Calculated properties

* Li3Ca2OsO6 (C2/m): r2SCAN closest Li–O contact distance 1.99 Å, closest Os–O contact distance 1.99 Å, closest Ca–O contact distance 2.31 Å
* monoclinic C14H9NOS (P21): HSE06 computed lowest direct bandgap 3.49 eV, computed SOC-corrected band gap 3.44 eV
* monoclinic C10H18MnN2O8 (P21/c): r²SCAN+rVV10 closest H–O contact distance 0.99 Å, closest H–C contact distance 1.09 Å, closest C–O contact distance 1.24 Å, closest N–C contact distance 1.33 Å, closest Mn–O contact distance 2.15 Å
* orthorhombic LaAuZn2Al (Imm2): r2SCAN average volume of lanthanum atoms by Bader partitioning 22.6 Å3, average volume of gold atoms by Bader partitioning 29.4 Å3, average volume of zinc atoms by Bader partitioning 18.4 Å3, average volume of aluminum atoms by Bader partitioning 12.4 Å3
* rhombohedral Ca4Au3 (R-3m): r2SCAN N(EF) 0.82 per eV per atom
* AlWO4 (P21/c): r²SCAN+U paramagnetic Curie temperature θp -22 K
* Cu3NiO6 (Cmmm): r²SCAN+U d ln μ/d ln V of the magnetic moment μ 0.30, hydrostatic bulk modulus 179 GPa
* orthorhombic ScTaRu (Cmcm): r2SCAN CIELAB lightness L* 81, CIELAB a* -1, CIELAB b* 5, CIELAB chroma 5
* orthorhombic YMg2Au (Cmcm): r2SCAN computed SOC-corrected band gap 0.00 eV
* tetragonal BaMg2PtAu (I4mm): r2SCAN computed SOC-corrected band gap 0.00 eV
* monoclinic Rb2BaUTe4 (P2/m): r²SCAN+rVV10 separation of the two highest valence bands in the VBM spin channel 0.34 eV
* monoclinic C5H10 (P21/c): r²SCAN+rVV10 B/G ratio 1.53, longitudinal wave speed cL 4.14 km s⁻¹, shear wave velocity 2.44 km s⁻¹, average elastic wave velocity vm 2.71 km s⁻¹, Debye temperature 417 K, minimum lattice thermal conductivity 1.3 W m-1 K-1
* monoclinic Cu2ScSe3 (C2/m): r2SCAN avg. Bader charge (Cu) 0.40 e, avg. Bader charge (Sc) 1.74 e, avg. Bader charge (Se) -0.84 e
* triclinic K3TcO2(CN)4 (P-1): r²SCAN with spin–orbit coupling hole-band spin splitting 0.00 meV, valence-band spin-splitting strength αv 0.00 eV Å, SOC-induced conduction-band spin splitting 0.00 meV, conduction-band spin-splitting coefficient α 0.00 eV Å
* tetragonal Rh2ZrAl (P4/mmm): r2SCAN N(EF) 0.51 per eV per atom
* monoclinic Y2IrGa6 (C2/m): r2SCAN computed SOC-corrected band gap 0.00 eV